{"formula": "GeSi3C3Sn", "sg": "P3m1", "xc": "DFT-LDA", "elastic constant C33 [GPa]": 330.1, "elastic constant C44 [GPa]": 53.35}
{"formula": "HfTiN2", "sg": "P4/nmm", "xc": "GGA-PBE", "elastic constant C33 [GPa]": 513.9, "elastic constant C44 [GPa]": 131.1, "Poisson's ratio (Hill average)": 0.239, "longitudinal speed of sound in a polycrystal [km/s]": 6.962, "transverse speed of sound in a polycrystal [km/s]": 4.080, "elastic Debye temperature [K]": 609.5}
{"formula": "CdZnGe2O6", "sg": "R3", "xc": "GGA-PBE", "elastic constant C33 [GPa]": 102.8, "elastic constant C44 [GPa]": 19.58, "highest zone-centre vibration of the computed cell [cm⁻¹]": 650.5, "Poisson's ratio (Hill average)": 0.307, "longitudinal speed of sound in a polycrystal [km/s]": 4.982, "transverse speed of sound in a polycrystal [km/s]": 2.629}
{"formula": "Mg2Zn2TeSe3", "sg": "R3m", "xc": "GGA-PBEsol", "elastic constant C33 [GPa]": 92.59, "elastic constant C44 [GPa]": 14.91, "highest zone-centre vibration of the computed cell [cm⁻¹]": 332.5, "Poisson's ratio (Hill average)": 0.334, "longitudinal speed of sound in a polycrystal [km/s]": 4.139, "transverse speed of sound in a polycrystal [km/s]": 2.067}
{"formula": "LiSc2Ga2", "sg": "P4/mbm", "xc": "GGA-PBE", "elastic constant C33 [GPa]": 99.01, "elastic constant C44 [GPa]": 59.19, "Poisson's ratio (Hill average)": 0.261, "longitudinal speed of sound in a polycrystal [km/s]": 5.170, "transverse speed of sound in a polycrystal [km/s]": 2.942, "elastic Debye temperature [K]": 361.9}
{"formula": "Nb3Mo3C5N", "sg": "P31m", "xc": "GGA-PBEsol", "elastic constant C33 [GPa]": 687.1, "elastic constant C44 [GPa]": 232.9, "Poisson's ratio (Hill average)": 0.221}
{"formula": "HfWTe8", "sg": "P422", "xc": "GGA-PBE", "elastic constant C33 [GPa]": 80.48, "elastic constant C44 [GPa]": 12.17}
{"formula": "MoSiC2", "sg": "P-4m2", "xc": "GGA-PBEsol", "elastic constant C33 [GPa]": 354.5, "elastic constant C44 [GPa]": 63.01, "Poisson's ratio (Hill average)": 0.363}
{"formula": "InGaS3", "sg": "R32", "xc": "GGA-PBE", "elastic constant C33 [GPa]": 120.4, "elastic constant C44 [GPa]": 16.79, "Poisson's ratio (Hill average)": 0.358, "longitudinal speed of sound in a polycrystal [km/s]": 4.914, "transverse speed of sound in a polycrystal [km/s]": 2.308, "elastic Debye temperature [K]": 281.4}
{"formula": "In2AlGaO6", "sg": "R3", "xc": "r²SCAN", "elastic constant C33 [GPa]": 263.1, "elastic constant C44 [GPa]": 82.57, "Poisson's ratio (Hill average)": 0.288, "longitudinal speed of sound in a polycrystal [km/s]": 6.880, "transverse speed of sound in a polycrystal [km/s]": 3.754, "elastic Debye temperature [K]": 567.6}
{"formula": "LaSiGeTaO8", "sg": "I-4m2", "xc": "GGA-PBEsol", "elastic constant C33 [GPa]": 397.6, "elastic constant C44 [GPa]": 65.57, "highest zone-centre vibration of the computed cell [cm⁻¹]": 1010, "energy of mixing from LaSi2TaO8 and LaGe2TaO8 in the I-4m2 structure [meV/atom]": -7.685, "Poisson's ratio (Hill average)": 0.330, "longitudinal speed of sound in a polycrystal [km/s]": 6.833}
{"formula": "TiTaNbC3", "sg": "P3m1", "xc": "DFT-LDA", "elastic constant C33 [GPa]": 567.8, "elastic constant C44 [GPa]": 252.7}
{"formula": "FeNi3ZnAl3", "sg": "P4mm", "xc": "GGA-PBE", "elastic constant C33 [GPa]": 215.0, "elastic constant C44 [GPa]": 114.8, "Poisson's ratio (Hill average)": 0.295, "longitudinal speed of sound in a polycrystal [km/s]": 6.350, "transverse speed of sound in a polycrystal [km/s]": 3.426, "elastic Debye temperature [K]": 497.2}
{"formula": "Sn4S5Te3", "sg": "R3m", "xc": "r²SCAN", "elastic constant C33 [GPa]": 66.25, "elastic constant C44 [GPa]": 16.85, "highest zone-centre vibration of the computed cell [cm⁻¹]": 302.9, "Poisson's ratio (Hill average)": 0.289, "longitudinal speed of sound in a polycrystal [km/s]": 3.470, "transverse speed of sound in a polycrystal [km/s]": 1.890}
{"formula": "BiSbTeSe2", "sg": "R3m", "xc": "PBE+D3(BJ)", "elastic constant C33 [GPa]": 48.95, "elastic constant C44 [GPa]": 30.91, "highest zone-centre vibration of the computed cell [cm⁻¹]": 182.1, "energy of mixing from BiSbTe3 and BiSbSe3 in the R3m structure [meV/atom]": -19.41, "Poisson's ratio (Hill average)": 0.243}
{"formula": "ScInAlN3", "sg": "P3m1", "xc": "GGA-PBE", "elastic constant C33 [GPa]": 416.9, "elastic constant C44 [GPa]": 101.0, "Poisson's ratio (Hill average)": 0.255, "longitudinal speed of sound in a polycrystal [km/s]": 7.804, "transverse speed of sound in a polycrystal [km/s]": 4.474, "elastic Debye temperature [K]": 665.5}
{"formula": "TaMoN2", "sg": "P-6", "xc": "GGA-PBEsol", "elastic constant C33 [GPa]": 592.1, "elastic constant C44 [GPa]": 131.2, "Poisson's ratio (Hill average)": 0.337}
{"formula": "InGaAlN3", "sg": "P3m1", "xc": "GGA-PBE", "elastic constant C33 [GPa]": 343.1, "elastic constant C44 [GPa]": 66.97, "Poisson's ratio (Hill average)": 0.278, "Vickers hardness (empirical estimate) [GPa]": 12.27, "longitudinal speed of sound in a polycrystal [km/s]": 6.930, "transverse speed of sound in a polycrystal [km/s]": 3.845}
{"formula": "Nb2VCN2", "sg": "I4/mmm", "xc": "GGA-PBEsol", "elastic constant C33 [GPa]": 411.9, "elastic constant C44 [GPa]": 115.1, "Poisson's ratio (Hill average)": 0.249, "longitudinal speed of sound in a polycrystal [km/s]": 7.933, "transverse speed of sound in a polycrystal [km/s]": 4.584, "elastic Debye temperature [K]": 700.7}
{"formula": "Pt4O4SeS3", "sg": "P3m1", "xc": "rVV10", "elastic constant C33 [GPa]": 70.76, "elastic constant C44 [GPa]": 31.40, "highest zone-centre vibration of the computed cell [cm⁻¹]": 416.8, "energy of mixing from PtOSe and PtOS in the P3m1 structure [meV/atom]": 0.308}
{"formula": "MgSiO3", "sg": "R3c", "xc": "GGA-PBEsol", "elastic constant C33 [GPa]": 382.7, "elastic constant C44 [GPa]": 141.7, "Poisson's ratio (Hill average)": 0.236, "longitudinal speed of sound in a polycrystal [km/s]": 10.45, "transverse speed of sound in a polycrystal [km/s]": 6.142, "elastic Debye temperature [K]": 996.2, "experimental value": "MgSiO3 (bridgmanite, Pnma): transverse speed of sound 6.69 km/s; MgSiO3 (enstatite, Pbca): Debye temperature 734 K (298 K, from elastic constants); MgSiO3 (orthorhombic): Poisson's ratio 0.216 (single crystal, 298 K, Hill average from single-crystal elastic constants, Brillouin scattering); MgSiO3 (perovskite, Pnma): longitudinal speed of sound 10.94 km/s (298 K, isotropic average)"}
{"formula": "SnSi2Ge3", "sg": "I-4m2", "xc": "GGA-PBEsol", "elastic constant C33 [GPa]": 117.0, "elastic constant C44 [GPa]": 55.22}
{"formula": "SrCdSbF", "sg": "P4/nmm", "xc": "RPBE", "elastic constant C33 [GPa]": 48.25, "elastic constant C44 [GPa]": 15.57}
{"formula": "Na3AsS4", "sg": "P-421c", "xc": "GGA-PBEsol", "elastic constant C33 [GPa]": 42.78, "elastic constant C44 [GPa]": 3.68, "highest zone-centre vibration of the computed cell [cm⁻¹]": 412.7, "Poisson's ratio (Hill average)": 0.355, "longitudinal speed of sound in a polycrystal [km/s]": 3.711, "transverse speed of sound in a polycrystal [km/s]": 1.760}
{"formula": "LiZrSiP", "sg": "P4/nmm", "xc": "DFT-LDA", "elastic constant C33 [GPa]": 155.0, "elastic constant C44 [GPa]": 98.92, "Poisson's ratio (Hill average)": 0.182, "longitudinal speed of sound in a polycrystal [km/s]": 7.342, "transverse speed of sound in a polycrystal [km/s]": 4.575, "elastic Debye temperature [K]": 609.0}
{"formula": "AsI3", "sg": "R-3", "xc": "DFT-LDA", "elastic constant C33 [GPa]": 44.89, "elastic constant C44 [GPa]": 14.15, "Poisson's ratio (Hill average)": 0.274}
{"formula": "GeSi9C2", "sg": "P3m1", "xc": "GFN1-xTB (tight binding)", "elastic constant C33 [GPa]": 213.2, "elastic constant C44 [GPa]": 35.61}
{"formula": "ScInN2", "sg": "P3m1", "xc": "GGA-PBEsol", "elastic constant C33 [GPa]": 156.7, "elastic constant C44 [GPa]": 48.48}
{"formula": "In6As5Sb", "sg": "P3m1", "xc": "GGA-PBEsol", "elastic constant C33 [GPa]": 103.3, "elastic constant C44 [GPa]": 20.24, "Poisson's ratio (Hill average)": 0.303, "Vickers hardness (empirical estimate) [GPa]": 3.592}
{"formula": "Nb2CO", "sg": "P-6m2", "xc": "GGA-PBE", "elastic constant C33 [GPa]": 587.3, "elastic constant C44 [GPa]": 160.8}
{"formula": "Co4HfZrSi4", "sg": "P4/mmm", "xc": "GGA-PBE", "elastic constant C33 [GPa]": 326.5, "elastic constant C44 [GPa]": 113.4}
{"formula": "CaYAsS", "sg": "P4/mmm", "xc": "GGA-PBEsol", "elastic constant C33 [GPa]": 162.7, "elastic constant C44 [GPa]": 38.64}